First-principles data

compound; symmetry; system; method; remark; result; measured
zirconium silicate; Pmc2₁; -; SCAN; doubtful: it includes the strain energy of another functional's geometry; formation energy -3.29 eV/atom; ZrSiO4 (tetragonal, I41/amd): formation enthalpy = -3.437 eV/atom
CdNaSb; Pnma; +2.4% biaxial strain in the (100) plane; DFT-PBEsol; -; V/N 27.1 A^3/atom; -
HfAl₂PbO₆; R32; -; r2SCAN+rVV10; -; V/N 10.3 A^3/atom; -
MgPbS₂; Cm; -; rev-vdW-DF2; -; "volumetric mass density 5.137 g/cm3; average nearest-neighbor distance ⟨d_NN⟩ 2.548 Å; lattice parameter a 11.92 Å; unit-cell parameter b 3.918 Å; c lattice constant 4.093 Å; β (conventional cell) 90.09 deg"; -
CaZn2P2; P-3m1; +1.5% biaxial strain in the (11-20) plane; DFT-PBEsol; -; "hole effective mass m_h* harmonically averaged over directions 0.218 m₀; E(ε) − E(0) 3.798 meV atom⁻¹; avg. in-plane stress (+ = tension) 2.298 GPa"; -
Ga₂AlLaO₆; R3; on the lattice of InAlGa2O6; DFT-HSE06; -; calculated band gap 5.31 eV; -
TaInN₂O; C2/m; at 6 GPa; PET-OMat-S (machine-learned potential); -; V/N 12.1 A^3/atom; -
ordered W₀.₅Mo₀.₅Te₀.₅Se₁.₅; P1; -1% uniaxial strain along [001]; rVV10; doubtful: it relaxed to a cell whose proportions differ from the given one's by over 8%; calculated smallest valence-to-conduction band gap at the same k-point 1.005 eV; -
ordered Al₀.₅Ga₀.₅Bi; P3m1; -; DFT-PBE; -; formation energy 0.05 eV/atom; -
lead selenide; -; two-dimensional structure, +1% uniaxial strain in its plane, at right angles to a shortest lattice vector; revPBE; -; hole effective mass m_h* harmonically averaged over directions 0.125 m₀; -
SnHgMn₂; Pmmm; +4.5% biaxial strain in the (100) plane, other dimensions held; DFT-PBE; -; total magnetic moment per atom 0.00 μ_B/atom; -
LaYSc2O6; Cm; -; DFT-PBEsol; -; m_e* 1.38 m₀; -
MgRuP2; R3m; at 4 GPa; PET-OMAD-S (machine-learned potential); -; V/N 19.2 A^3/atom; -
chromium vanadate-III; -; -; DFT-PBE; -; largest atomic spin magnetic moment 2.720 Bohr magnetons; ordered moment = 2.1 μB (for Cr, 4.2 K)
MgMnPtO4; Imma; -; DFT-r2SCAN; -; total magnetic moment per atom 0.00 μ_B/atom; -
iron(II) sulfide; P6₃mc; -; DFT-PBE; doubtful; formation energy -0.23 eV/atom; FeS (troilite, P-62c): formation enthalpy = -100 kJ/mol, or -0.5182 eV/atom (298.15 K)